Calculated properties

Calculations on scheelite-type zirconium germanate with HSEsol yield a calculated largest energy gap near the Fermi level of 5.710 eV and a calculated energy gap between occupied and unoccupied states of 5.710 eV.
With HSE06 hybrid DFT, we obtain for a neutral P vacancy (site 3 of 3) in GaAlNP in Cm (36-atom cell) a calculated largest energy gap near the Fermi level of 0.504 eV and a calculated energy gap between occupied and unoccupied states of 0.000 eV.
With r2SCAN+rVV10, we obtain for the Vac_Ge (q = 0) defect (site 4 of 8) in Ge8S3Se4Te in Pm (32-atom cell) a calculated largest energy gap near the Fermi level of 0.610 eV and a calculated energy gap between occupied and unoccupied states of 0.349 eV.
Calculations on the Vac_Zn (q = 0) defect (site 2 of 2) in CdHgSe4Zn2 in Pm (32-atom cell) with HSE06 hybrid DFT yield a calculated largest energy gap near the Fermi level of 1.366 eV and a calculated energy gap between occupied and unoccupied states of 0.000 eV.
As measured, undoped InGaO3 (β-Ga2O3 type, C2/m) has a band gap of 3.3 eV (approximate). Calculations on S substituting for O (4-fold site) in hexagonal InGaO3 in P63/mmc (1 in 18) with DD-r2SCANH yield a calculated largest energy gap near the Fermi level of 3.746 eV and a calculated energy gap between occupied and unoccupied states of 3.746 eV.
With HSE06 hybrid DFT, we obtain for the Vac_Te (q = 0) defect (site 1 of 4) in Cd5Se3Te4Zn2 in P1 (28-atom cell) a calculated largest energy gap near the Fermi level of 1.817 eV and a calculated energy gap between occupied and unoccupied states of 1.817 eV.
As measured, BaSnO3 (Pm-3m) has a band gap of 3.1 eV (perovskite). Calculations on perovskite barium stannate with HSE06 hybrid DFT yield a calculated largest energy gap near the Fermi level of 2.608 eV and a calculated energy gap between occupied and unoccupied states of 2.608 eV.
With r2SCAN+D3(BJ), we obtain for K substituting for Rb in Cs2RbAlCl6 in Fm-3m (1 in 4) a calculated largest energy gap near the Fermi level of 5.562 eV and a calculated energy gap between occupied and unoccupied states of 5.562 eV.